Crystal; Case; Functional; Remark; Result
Σ43 (335)[1-10] symmetric tilt grain boundary in fcc Rh; -; GGA-PBEsol; "not checked against measurements; a lower structure may exist; may depend on the cell's size"; work of separation 4.20 J/m²
the Σ81 (778)[1-10] symmetric tilt grain boundary in bcc W; -; r2SCAN meta-GGA; not checked against measurements; work of separation 5.20 J/m²
the fcc Ir(111) / 12.1 Cl atoms per nm² / fcc Ir(111) junction; listed from the bottom up, close-packed rows parallel, the two leads twinned; GGA-PBEsol; "the same calculation in r2SCAN missed its lab check; an idealized interface; a small or negative work is unsure"; work of separation (at the weakest cut) 0.03 J/m²
RuAl(110)/N/RuAl(110) sandwich (CsCl-type RuAl, 7.9 N atoms per nm²); stack given from the bottom upwards, close-packed rows aligned; GGA-PBEsol; "the same calculation in r2SCAN missed its lab check; an idealized interface; a lower structure may exist"; work of separation (at the weakest cut) 3.13 J/m²
Σ11 (77-1)/(-5-57)[1-10] asymmetric tilt grain boundary in rock-salt MgO; -; GGA-PBEsol; not checked against measurements; work of separation 2.41 J/m²
asymmetric Σ3 (221̄)/(001) [11̄0] tilt boundary in diamond-cubic silicon; -; GGA-PBEsol; not checked against measurements; work of separation 2.47 J/m²
(1̄01) twin interface in beta-Ga₂O₃; -; GGA-PBEsol; not checked against measurements; work of separation 1.63 J/m²
(120) twin boundary in m-ZrO₂; -; HSE06 hybrid DFT; not checked against measurements; work of separation 1.86 J/m²
Ag (fcc) symmetric tilt GB (Σ83, plane (119), axis [11̄0]); -; GGA-PBEsol; "not checked against measurements; a lower structure may exist; the cut leaves faces that lie above the crystal's plain ones; may depend on the cell's size"; work of separation 2.00 J/m²
the Σ41 (910)[001] symmetric tilt grain boundary in fcc Al; -; r2SCAN meta-GGA; "not checked against measurements; the work of separation may be too high; may not be converged; may depend on the cell's size"; work of separation 1.68 J/m²
coincidence interface of Al3Sc(111) with N-terminated wurtzite AlN(000-1); 4:13 surface unit cells, twist angle 13.9°, in-plane strain in AlN of 3.2% and 3.2%; RPBE; "the same calculation in r2SCAN missed its lab check; an idealized interface; a lower structure may exist"; work of separation (each face keeping its interfacial atoms) 2.98 J/m²
asymmetric Σ3 (221̄)/(001) [11̄0] tilt boundary in diamond-cubic carbon; -; HSE06 hybrid DFT; "not checked against measurements; a lower structure may exist; may not be converged"; work of separation 7.86 J/m²
Σ31 (651)[-111] symmetric tilt grain boundary in bcc Ta; -; r2SCAN meta-GGA; "not checked against measurements; may depend on the cell's size"; work of separation 4.39 J/m²
Σ3 (110) twist grain boundary in rock-salt ZrN; -; RPBE; not checked against measurements; work of separation 2.33 J/m²
the (112) twin boundary in C54 TiSi2; with a the shortest axis and c the longest; RPBE; not checked against measurements; work of separation 2.68 J/m²
bcc Mo(110)/O/bcc Mo(110) junction with 55.2 O atoms per nm²; stack given from the bottom upwards, close-packed rows aligned; RPBE; "the same calculation in r2SCAN missed its lab check; an idealized interface; the parted faces rebuild; a lower structure may exist"; work of separation (at the weakest cut) 0.48 J/m²
Σ5 (210) twin boundary in B20 CoSi; -; RPBE; not checked against measurements; work of separation 2.78 J/m²
the (20-21)[1-210] symmetric tilt grain boundary in hcp Hf; -; r2SCAN meta-GGA; not checked against measurements; work of separation 3.41 J/m²
Σ9 (111)/(-1-15)[1-10] asymmetric tilt grain boundary in bcc Nb; -; r2SCAN meta-GGA; "not checked against measurements; may depend on the cell's size"; work of separation 3.75 J/m²
the (122) twin boundary in MnP-type NiSi; -; RPBE; "not checked against measurements; the work of separation may be too high; may not be converged; the cut leaves faces that lie above the crystal's plain ones"; work of separation 2.29 J/m²
the Σ27 (115)[1-10] symmetric tilt grain boundary in rock-salt HfN; -; RPBE; not checked against measurements; work of separation 1.63 J/m²
(415̄2) twin plane in WC-type WC; -; r2SCAN meta-GGA; not checked against measurements; work of separation 4.45 J/m²
the Σ9 (114)[1-10] symmetric tilt grain boundary in CsCl-type NiAl; -; r2SCAN meta-GGA; not checked against measurements; work of separation 3.75 J/m²
Σ17 (410)[001] symmetric tilt grain boundary in rutile SnO2; -; r2SCAN meta-GGA; "not checked against measurements; a lower structure may exist; may depend on the cell's size"; work of separation 1.57 J/m²
Ru₂Al₃(110)/O/Ru₂Al₃(110) sandwich (Os₂Al₃-type Ru₂Al₃, 3.2 O atoms per nm²); stack given from the bottom upwards, close-packed rows aligned; RPBE; "the same calculation in r2SCAN missed its lab check; an idealized interface"; work of separation (at the weakest cut) 2.67 J/m²
IrAl(110)/C/IrAl(110) sandwich (CsCl-type IrAl, 7.9 C atoms per nm²); stack given from the bottom upwards, close-packed rows aligned; r2SCAN meta-GGA; "this method missed its lab check; an idealized interface; the parted faces rebuild; a lower structure may exist"; work of separation (at the weakest cut) 2.98 J/m²
Σ3 ATGB with boundary planes (221̄) and (001) and tilt axis [11̄0] in cubic rock-salt TiN; -; GGA-PBEsol; not checked against measurements; work of separation 2.36 J/m²
(303̄4) twin in TaN (WC prototype); -; RPBE; "not checked against measurements; a lower structure may exist; the cut leaves faces that lie above the crystal's plain ones"; work of separation 3.73 J/m²
bcc Mo(110)–fcc Cu(111) heterointerface (interfacial F, Γ = 7.8 atoms/nm²); sequence from the lowest layer up, 11:14 near-coincidence of surface cells, strains within 1.7%, 4° rotation between one crystal's close-packed rows and the next's; r2SCAN meta-GGA; "this method missed its lab check; an idealized interface"; work of separation (at the weakest cut) 1.74 J/m²
the Σ15 (5-12)[11-2] symmetric tilt grain boundary in L12 Al3Sc; -; r2SCAN meta-GGA; not checked against measurements; work of separation 2.15 J/m²
Σ3 (111)[1-10] symmetric tilt grain boundary in bcc Fe; -; r2SCAN meta-GGA; "not checked against measurements; r2SCAN probably overstates its magnetism; a lower structure may exist"; work of separation 4.06 J/m²
Σ17 (530)[001] symmetric tilt grain boundary in C11b WSi2; -; r2SCAN meta-GGA; not checked against measurements; work of separation 3.38 J/m²